Calculations on H in an interstitial position adjacent to a substitutional S impurity at the As site in gallium arsenide GaAs (charge 0, C3v symmetry, local vibrational mode: the 3rd highest of 4, 2-fold degenerate) with r2SCAN (remark: may lie within the host's longitudinal optical band) yield a kinetic energy fraction of the mode localized on the 2nd largest contributor of the 3 Ga neighbors at 2.39 Å from the defect S of 0.04 and a fraction of the mode's kinetic energy on a Ga atom 2.39 Å from the defect's S atom (3rd largest fraction among 3 such atoms) of 0.04.
With r2SCAN, we obtain for La on Hf's site next to interstitial H in monoclinic HfO2 in P21/c (charge 0) (remark: such values missed their lab check, which had only other elements; the frozen core may make Hf's shifts 10 to 20% too large) an initial-state Hf 4f core-level binding energy shift relative to the pristine crystal for an atom 2.6 Å from the defect center of 0.08 eV, an initial-state Hf 4f core-level binding energy shift relative to the pristine crystal for an atom 2.9 Å from the defect center of 0.20 eV, an initial-state Hf 4f core-level binding energy shift relative to the pristine crystal for an atom 3.2 Å from the defect center of -0.04 eV and an initial-state Hf 4f core-level binding energy shift relative to the pristine crystal for an atom 4.1 Å from the defect center of -0.06 eV.
With BEEF-vdW on rescaled rev-vdW-DF2 geometries, we obtain for H at a subsurface interstitial site of Si-terminated Mo3Si(110) (adsorbate density 10.3 H nm⁻² (7/cell), lowest-energy position of the weakest-bound atom for depths from 2.15 to 4.3 Å, remaining adsorbates on the surface) (remark: the same calculation in rev-vdW-DF2 missed its lab check on pure metals) an energy referenced to hydrogen adsorbed on the surface of 1.12 eV.
Calculations on a Ga atom (bonded to 4 O; 3.55 Å from the defect) at interstitial H (charge -1; as H on metal; nearest metals Ga at 1.7 Å, Zn at 1.7 Å, Ga at 3.0 Å, Ga at 3.1 Å and Ga at 3.2 Å) in amorphous Ga-Zn-O with Ga:Zn = 5:1 with HSE06 on r²SCAN geometries (remark: such values missed their lab check; a learned potential made the glass; usually not the lowest form at this charge; includes a lasting rearrangement of the glass) yield a ⁷¹Ga C_Q of -17.8 MHz.
Calculations on a substitutional Sb impurity at the Sn site adjacent to a substitutional In impurity at the Sn site in rutile SnO2 (charge +1, spin 1/2, about Cs symmetry, nucleus: Sn with 6 O at 2.01 to 2.17 Å, 2.17 Å from the atom with the most spin) with DD-PBE0 on HSE06 geometries yield a Voronoi atomic spin population ρ of -0.006 electrons.
Calculations on the magnesium fluoride MgF2 in #136 (rutile-type, [001] uniaxial tension, all other stress components relaxed) with r2SCAN yield a length of the most stretched Mg–F bond at 12.5% tensile strain of 2.103 Å, a length of the most stretched Mg–F bond at 15% tensile strain of 2.130 Å and a length of the most stretched Mg–F bond at 17.5% tensile strain of 2.158 Å.
With r2SCAN, we obtain for an O atom (bonded to 2 Ga and 1 Zn; 2.71 Å from the defect) at an O vacancy holding two H (charge +2; as one H on metal and a hydroxyl; the missing O was bonded to 1 Ga and 3 Zn; nearest metals Ga at 1.7 Å, Zn at 2.1 Å, Zn at 2.3 Å, Zn at 2.9 Å and Ga at 3.4 Å) in amorphous Ga-Zn-O with Ga:Zn = 1:2 (remark: not checked against measurements; a learned potential made the glass; without the cell's charged background, about 0.2 eV higher per unit of positive charge; with the core hole its sign may differ) an initial-state ΔBE(O 1s) vs. the O mean in the defect-free film of 0.74 eV and an O 1s binding energy shift in the initial-state approximation, relative to the same atom without the defect of 0.48 eV.
Calculations on HCOOH adsorbed on fluorinated β-Ga2O3(010) with 2.9 terminal and 8.7 bridging F per nm² (molecular adsorbate, areal density 0.73 nm⁻²) with r²SCAN+rVV10 (remark: the surface is metastable, as it has a lower form) yield a surface deformation energy of 0.40 eV, an adsorbate deformation energy of 0.16 eV, an interaction energy (E_int) of the distorted fragments, adsorbate and surface of -2.24 eV, a ΔE_c,nl on adsorption (nonlocal dispersion term) of -0.24 eV, a change in vibrational zero-point energy (ZPE) due to adsorption of 0.07 eV and a maximum harmonic frequency of the adsorbate of 3174 cm⁻¹.
Calculations on an O atom (of a hydroxyl; neighbours Ga at 2.00 Å (which has 5 O), In at 2.38 Å (6 O); H at 0.966 Å; 0.97 Å from the defect) at interstitial H (charge -1; as a hydroxyl; nearest metals Ga at 2.4 Å, Ga at 2.7 Å, Ga at 2.7 Å, In at 2.7 Å and In at 2.8 Å) in a-InGaZnO (In:Ga:Zn = 1:3:2) with HSE06 ΔSCF on r²SCAN geometries (remark: a learned potential made the glass; metals trap two of the electrons, and in HSE06 such forms are almost never as stable as charge +1; without the cell's charged background, about 0.2 eV higher per unit of positive charge) yield an O 1s core-level binding energy shift relative to the O average in the defect-free film of 0.41 eV.
With rev-vdW-DF2, we obtain for the reaction Rh(EtCp)(chd)* + O* → Rh(cyclo[C(CHCH3)CHCHCHCH])(chd)* + OH* on Rh(111) precovered with 7.6 O per nm² (1.57 nm² cell, chd: 1,3-cyclohexadiene) (remark: this method missed its lab check on clean surfaces' barriers; the layer rearranges into a lower form than its reference; includes a transfer of charge that depends on the cell, and is probably overstated; the layer has a lower arrangement that the search missed; the search may have missed a lower arrangement of the layer) an activation barrier from reactants adsorbed at infinite separation of 0.91 eV.
Calculations on the gas-phase dissociation LaCl2(OSiMe3) → LaCl(OSiMe3) + Cl with r²SCAN-D4//ωB97X-D3(BJ) (remark: not checked against measurements) yield a BDE at 0 K of 5.23 eV.
Calculations on the gas-phase oxygen transfer CuI + N2O → CuOI + N2 with PW6B95-D3(BJ)//ωB97X-D3(BJ) (remark: the same calculation in ωB97M-V missed its lab check on activation energies; a far lower saddle may exist) yield an enthalpy change from the isolated reactants to the transition state of step 1 of 2 on the S = 1 surface at 298 K of 183.4 kJ mol⁻¹.
With HSE06 on r²SCAN geometries, we obtain for an O atom (bonded to 2 In and 2 Zn; 3.58 Å from the defect) at an O vacancy with one H 2.1 Å away (charge -1; as H on metal; the missing O was bonded to 1 In and 3 Zn; the metals nearest to the vacant site are Zn at 1.6 Å, Zn at 1.9 Å, In at 2.0 Å, Zn at 2.7 Å and Zn at 3.3 Å) in a-InGaZnO (In:Ga:Zn = 3:1:1) (remark: such values missed their lab check; a learned potential made the glass; it may ionize in a larger cell; metals trap two of the electrons, and in HSE06 such forms are almost never as stable as charge +1; the sign means little, as η is near 1) a ¹⁷O quadrupole coupling constant (C_Q) of -1.42 MHz.
Calculations on gas-phase ligand exchange between PtH(CH3)(CO)2 and BH3 to form PtH2(CO)2 and BH2CH3 with CCSD(T)//ωB97X-D3(BJ) (remark: not checked against measurements; its basis overbinds saddles with such heavy atoms, so the barrier is probably too low) yield an enthalpy of activation at 298 K (singlet pathway, from separated reactants) of -0.7 kJ mol⁻¹.
With r²SCAN molecular dynamics, we obtain for one impact of a neutral 25 eV Ar atom on unsupported monolayer h-BN (normally incident, impact parameters 0.08 Å (N, at the top) and 1.38 Å (B, at the top), 0 K, depth zero at the highest host atom, positive inward, negative outward) (remark: one trajectory, not a mean) a ΔPE at 1.2 fs of -0.02 eV, a ΔPE at 7.1 fs of 0.26 eV, a ΔPE at 13 fs of 2.55 eV, a ΔPE at 20.6 fs of 10.11 eV, a ΔPE at 42.1 fs of 17.09 eV and a ΔPE at 82.1 fs of 13.71 eV.
Calculations on interstitial F at the coincidence interface of Pnma NiSi(010) with Ta-terminated WC-type TaN(0001) (one solute atom per 1.42 nm², matched at 5:19 surface cells, rotated by 7.4°, TaN strained by 3.5% and -3%) with RPBE (remark: the same calculation in r2SCAN missed its lab check; an idealized interface, with no sites tried inside the TaN; the conductor would break within itself first) yield a change in Griffith work of interfacial separation per solute atom (Rice-Wang, negative if embrittling), solute on the TaN fracture surface of -3.16 eV.
Calculations on a silicon dangling bond back-bonded to three carbon atoms near the interface of SiO2 on the polar basal faces of 4H-SiC (model #3) (0.6 Å into the 4H-SiC from interface 1, the Si face, (0001), of 4H-SiC against SiO2, total charge 0, reaction: Si• + HCl → Si-Cl + H) with HSE06 + transition-state theory with a kT/h prefactor (remark: one path at one site in one model; the released atom ends up bonded, not free; not checked against measurements) yield a log10(k_f/s⁻¹) with zero-point energy correction at 125 °C of 5.7, a log10(k_f/s⁻¹) with zero-point energy correction at 400 °C of 8.8, a zero-point-corrected log10 of the reverse reaction rate in s⁻¹ at 125 °C of -23.4 and a zero-point-corrected log10 of the reverse reaction rate in s⁻¹ at 400 °C of -8.4.
Calculations on Si–O bond cleavage in SiF3-OSiH3 (a cluster model of SiO2) by F⁻ in aqueous solution (3 additional explicit water molecules, 1 M etchant, associative mechanism) with r²SCAN-D4/SMD//B3LYP-D4 (remark: this method missed its lab check) yield a ΔG‡ at 25 °C (maximum rise in G from the reactants or any prior minimum) of 26.5 kJ mol⁻¹ and a log10 of the reaction rate per bond in 1/s from the Eyring equation at 25 °C with 1 M etchant of 8.2.
With ωB97M-V/C-PCM//B3LYP-D4, we obtain for the aqueous cleavage of the Si-O bond of Si(OH)3-OC(O)CH3 (a cluster model of deposited SiO2) by HF2⁻ (3 further explicit waters, etchant at 1 mol/L, associative path) (remark: this method missed its lab check) a ΔG‡ at 25 °C (maximum rise in G from the reactants or any prior minimum) of 28.0 kJ mol⁻¹ and a log10 of the reaction rate per bond in 1/s from the Eyring equation at 25 °C with 1 M etchant of 7.9.
Calculations on the etch reaction CuBr(s) + HCl(g) → CuCl(g) + HBr(g) of CuBr in its bulk form in F-43m with rev-vdW-DF2//r²SCAN+rVV10 (remark: only r2SCAN+rVV10 has a lab check's verdict) yield a total reaction energy per atom removed of 2.42 eV.
With rev-vdW-DF2//r²SCAN+rVV10, we obtain for the etch step (*Si)CH3 + *Si-H → *Si-*Si + CH4(g) (CH4 leaving, with a neighbour's H; once the site has reacted with 2 H2) on 4H-SiC(000-1), with one H on each top C atom (0.98 nm² cell) (remark: not checked against measurements; may include the relief of strain in an etched pit; on the hexagonally stacked one of this polytype's two terraces; other bonds change too) a reaction energy to the adsorbed final state, before desorption of -1.08 eV.
Calculations on an O atom (neighbours Ga at 1.84 Å (which has 4 O), In at 2.17 Å (5 O), In at 2.45 Å (5 O), In at 2.47 Å (6 O); 2.49 Å from the defect) at an O vacancy holding two H (charge 0; as two H on metals; the missing O was bonded to 1 In and 2 Ga; nearest metals Ga at 1.8 Å, In at 2.2 Å, Ga at 2.4 Å, Ga at 3.4 Å and Ga at 3.8 Å) in a-InGaZnO (In:Ga:Zn = 2:3:1) with r2SCAN (remark: not checked against measurements; a learned potential made the glass; with the core hole its sign may differ) yield an initial-state ΔBE(O 1s) vs. the O mean in the defect-free film of -0.16 eV and an O 1s binding energy shift in the initial-state approximation, relative to the same atom without the defect of -0.46 eV.
With r2SCAN, we obtain for Ca on La's site next to Si on Al's site in rhombohedral LaAlO3 in R-3c (charge 0) (remark: such values missed their lab check) an initial-state O 1s core-level binding energy shift relative to the pristine crystal for an atom 1.5 Å from the defect center of 0.23 eV, an initial-state O 1s core-level binding energy shift relative to the pristine crystal for an atom 1.6 Å from the defect center of 0.29 eV, an initial-state O 1s core-level binding energy shift relative to the pristine crystal for an atom 1.8 Å from the defect center of 0.31 eV, an initial-state O 1s BE shift vs. pristine bulk (one atom at 3.0 Å from the defect center, lower-valued of 2 distinct environments there) of -0.18 eV, an O 1s BE(defective) − BE(pristine), initial state only, single atom, higher-valued of 2 kinds of site at 3.0 Å from the defect centre of 0.36 eV and an initial-state ΔE_B(O 1s) w.r.t. perfect crystal (avg. of 2 atoms at r = 3.1 Å from defect center, lower-valued of 2 site types at this r) of -0.10 eV.
With PBEsol ΔSCF on r²SCAN+rVV10 geometries, we obtain for an N atom (bonded to H and 2 C, and to Al of the surface) of intact adsorbed HNMe2 on clean a-Al2O3 slab (areal coverage of 0.90 per square nanometer) (remark: one small patch, and a learned potential made the glass) a N 1s core-level binding energy (CLBE, from the surface's pre-adsorption vacuum level, aligned to one measured peak) of 406.86 eV.